SnP2Se6 (R3); r2SCAN+rVV10; E_form -0.2 eV/atom
LaRhO3 (Pnma); DD-r2SCANH with spin-orbit coupling; difference between the lowest direct and fundamental band gaps (E_dir − Eg) in DD-r2SCANH 0.00 eV
ScCrTeO6 (P321), (30-32) facet; r²SCAN; ionization potential 5.7 eV
Fe6Ga2Al (C2/m); r²SCAN; density 7.40 g/cm³; ΔE vs. competing phases 27 meV atom⁻¹; cohesive energy per atom 4.27 eV/atom; total DOS at the Fermi energy 0.41 per eV per atom